Calculated properties

Formula & System & Method & Remark & Thermodynamic energy threshold E$_{thr}$ at 0 K [eV] \\
\hline
Mg(OH)(CF3COCHCOCF3) + e⁻ → Mg(OH) + [CF3COCHCOCF3]⁺ (rearranged) + 2 e⁻, gas phase & hfac: hexafluoroacetylacetonato & r2SCAN-D4//ωB97X-D3(BJ) & not checked against measurements & 15.34 \\
ionizing electron–NbF$_{5}$(PH$_{3}$) collision in the gas phase that yields the NbF$_{5}$ cation, a neutral PH$_{3}$ fragment and 2 free electrons & - & CCSD(T)//ωB97X-D3(BJ) & not checked against measurements & 13.80 \\
the gas-phase dissociative electron attachment e⁻ + NbF4(NEtMe) → NbF4⁻ + NEtMe & - & r2SCAN-D4//ωB97X-D3(BJ) & not checked against measurements & 1.74 \\
the gas-phase dissociative ionization e⁻ + ScCl2(NiPr2) → ScCl(NiPr2) + Cl⁺ + 2 e⁻ & - & ωB97M-V//ωB97X-D3(BJ) & not checked against measurements & 18.35 \\
the gas-phase dissociative ionization e⁻ + Y(allyl)3 → Y(allyl)2 + allyl⁺ + 2 e⁻ & - & PBE0-D3(BJ)//ωB97X-D3(BJ) & not checked against measurements & 11.20 \\
the gas-phase dissociative ionization e⁻ + Zr(SiH3)(NMe2)3 → Zr(NMe2)3⁺ + SiH3 + 2 e⁻ & - & B2GP-PLYP-D3(BJ)//ωB97X-D3(BJ) & not checked against measurements & 8.02 \\
gas-phase dissociative electron attachment e⁻ + YCl2(OSiMe3) → YCl2 + OSiMe3⁻ & - & B2GP-PLYP-D3(BJ)//ωB97X-D3(BJ) & not checked against measurements & 2.90 \\
AsH$_{3}$⁺ + NbF$_{5}$ + 2e⁻ fragmentation channel of gas-phase NbF$_{5}$(AsH$_{3}$) under electron impact & - & CCSD(T)//ωB97X-D3(BJ) & not checked against measurements & 10.09 \\
gas-phase dissociative ionization e⁻ + SbCl2(OSiMe3) → SbCl(OSiMe3)⁺ + Cl + 2 e⁻ & - & PBE0-D3(BJ)//ωB97X-D3(BJ) & not checked against measurements & 10.94 \\
gas-phase ion-pair formation e⁻ + Co(acac)(CO) → Co(acac)⁻ + CO⁺ + e⁻ & acac: acetylacetonato & B2GP-PLYP-D3(BJ)//ωB97X-D3(BJ) & not checked against measurements & 16.09 \\
the gas-phase ion-pair formation e⁻ + BCpMe2 → BCpMe⁺ + CH3⁻ + e⁻ & - & ωB97M-V//ωB97X-D3(BJ) & not checked against measurements & 8.43 \\
gas-phase dissociative ionization e⁻ + LaEt2(NH2) → LaEt2⁺ + NH2 + 2 e⁻ & - & r2SCAN-D4//ωB97X-D3(BJ) & not checked against measurements & 8.50 \\
the gas-phase dissociative electron attachment e⁻ + NbCl5(SMe2) → NbCl4(SMe2) + Cl⁻ & - & r2SCAN-D4//ωB97X-D3(BJ) & not checked against measurements & -0.48 \\
gas-phase dissociative electron attachment e⁻ + Hf(NMe2)3(OAc) → Hf(NMe2)3 + OAc⁻ & - & ωB97M-V//ωB97X-D3(BJ) & not checked against measurements & 2.80 \\
gas-phase dissociative electron attachment e⁻ + As(NEt2)2(OH) → As(NEt2)(OH)⁻ + NEt2 & - & B2GP-PLYP-D3(BJ)//ωB97X-D3(BJ) & not checked against measurements & 1.70 \\
the gas-phase dissociative electron attachment e⁻ + YCp2(SiH3) → YCp(SiH3)⁻ + Cp & - & B2GP-PLYP-D3(BJ)//ωB97X-D3(BJ) & not checked against measurements & 3.97 \\